Calculated properties

## tetragonal Hf₃Co₂Ru intermetallic (P4/mmm, tetragonal)
DFT (r2SCAN) results
logarithmic volume derivative of the magnetic moment: 1.50
incompressibility K: 168 GPa